Computed values

1. low-density a-InGaZnO4 model with ρ = 5.53 g·cm⁻³, H atom (of a hydroxyl; nearest O at 0.966 and 2.43 Å; its O has Zn at 1.96 Å (which has 4 O), Zn at 2.10 Å (4 O), Zn at 2.20 Å (5 O)) at interstitial H (charge -1; as a hydroxyl; nearest metals Zn at 2.5 Å, Zn at 2.5 Å, Zn at 2.7 Å, Zn at 3.2 Å and Zn at 3.6 Å): HSE06 on r2SCAN geometries (remark: such values missed their lab check, which had only other elements; a learned potential made the glass; it may ionize in a larger cell; metals trap two of the electrons, and in HSE06 such forms are almost never as stable as charge +1; includes a lasting rearrangement of the glass) ²H C_Q 0.306 MHz, EFG asymmetry parameter η 0.01
2. conversion of adsorbed CH3NCH and adsorbed oxygen into adsorbed CH3NC and adsorbed OH on Mo(111): r2SCAN+rVV10//rev-vdW-DF2 (remark: not checked against measurements) reaction energy with each species adsorbed separately 0.22 eV
3. PbS (No. 225), cleavage on the (100) plane, cut between atomic planes 2.99 Å apart, with Pb and S outermost on both sides: r2SCAN (remark: not checked against measurements) unrelaxed cleavage energy (total for both faces) 0.641 J m⁻², critical cleavage stress σc for rigid separation 4.69 GPa, displacement jump at peak traction 0.45 Å, ideal work of separation per severed bond (no relaxation) 0.36 eV
4. polar orthorhombic (Pca21) Hf0.5Zr0.5O2 with Zn on 3.12% of the cation sites and compensating vacancies on 1.56% of the O sites, (001) film at 0% biaxial strain, one quasi-random Zr16Hf15ZnO63 cell: r2SCAN+rVV10 mean qB(Zn) 1.37 e, mean qB(Hf) 2.73 e, mean qB(Zr) 2.69 e, mean qB(O) -1.35 e
5. (111) face of silicon with Br at a coverage of 5.2 nm⁻² substituting for H in an original termination of one H per outermost atom, recoil ejection of SiBr from the surface, kick along the outward normal to the group SiBr as a whole, which has 3 Si-Si bonds to the surface and whose Si lies 2.23 Å below the highest atom, 1.15 nm² cell at 0 K: r2SCAN (remark: Bader's method divides the host's own bonds unreliably) initial Bader charge of the Si recoil atom 0.55 e, average net atomic charge (Bader) per Si atom bonded to it before the recoil is applied 0.00 e
6. reaction Al(hfac)(CH3)2* → Al(CH3)2* + hfac* on Rh(111), hfac: hexafluoroacetylacetonate: harmonic transition-state theory on RPBE//rev-vdW-DF2 (remark: a bond is so stretched that an adsorbate may be little more than its pieces; DFT didn't follow the whole path; the reactant is unbound in this method, so this means little) lg(k_fwd/s⁻¹) at 200 °C 4.6, lg(k_fwd/s⁻¹) at 300 °C 6.3, lg(k_fwd/s⁻¹) at 400 °C 7.4
7. β-Si3N4 (P63/m), Mg on Si's site, charge -2, no free-carrier scattering, 1e20 defects/cm³, averaged over directions: PBEsol (partly with r2SCAN force constants) + T-matrix and Boltzmann transport (remark: the same calculation in r2SCAN missed its lab check on dopants that give free carriers; the defect's scattering is probably a little low; this method makes the pure crystal's conductivity far too high) 300 K thermal resistivity rise due to defects 5.5 m K/kW
8. amorphous SiO2 surface at a coverage of 4.1 Si-CH3 groups per nm², O atom (in CH2O2; bonded to H and C) of reacted HCOOH (turned into C2H5O2 (with CH3 from the slab, on Si)), coverage 0.69 per nm²: HSE06 ΔSCF on r2SCAN+rVV10 geometries (remark: its lab check passed, but had no case like this; one small patch, and a learned potential made the glass; other products may be lower) O 1s BE (vs. E_vac of the adsorbate-free surface, one-point calibration to experiment) 538.17 eV, O 1s core-level shift with respect to the substrate line 0.89 eV
9. H at the Σ13 (431)[-111] symmetric tilt grain boundary in fcc Cu, one solute atom per 0.98 nm²: PBEsol (remark: only its sign in r2SCAN was checked against measurements) change in ideal work of separation per segregant atom, Rice-Wang thermodynamic model, segregant at its most favourable site on either fracture surface (negative if embrittling) -0.51 eV
10. gas-phase reaction [Hf(OMe)4]2 → 2 Hf(OMe)4: a collision-limit estimate on ωB97M-V//PBE0-D3(BJ) (remark: not checked against measurements) common logarithm of an upper bound on the high-pressure-limit rate constant in s⁻¹ at 200 °C 2.2, common logarithm of an upper bound on the high-pressure-limit rate constant in s⁻¹ at 300 °C 5.0, common logarithm of an upper bound on the high-pressure-limit rate constant in s⁻¹ at 400 °C 6.9
11. GaAs (F-43m), ordered alloy with Al on 1 of 4 Ga sites, neutral Ga3AlAs4 cell of symmetry P-43m, in shear on (111) along [11-2], other stresses relaxed: r2SCAN interatomic distance of the most elongated Ga-As neighbor pair at 0% applied shear strain 2.457 Å, interatomic distance of the most elongated Ga-As neighbor pair at 1.4% applied shear strain 2.457 Å, interatomic distance of the most elongated Ga-As neighbor pair at 3.5% applied shear strain 2.459 Å, interatomic distance of the most elongated Ga-As neighbor pair at 7% applied shear strain 2.463 Å, interatomic distance of the most elongated Ga-As neighbor pair at 10.5% applied shear strain 2.468 Å, interatomic distance of the most elongated Ga-As neighbor pair at 14% applied shear strain 2.477 Å
12. near-interface O vacancy in SiO2/Si(111), 2.5 Å into the amorphous SiO2 from interface 2, at a site bonded to 2 Si: r2SCAN (remark: one site in one model; a metastable level in HSE06; a lower state of another sort isn't counted; the same calculation in HSE06 missed its lab check) +2/+1 trap level above the silicon valence band edge 0.37 eV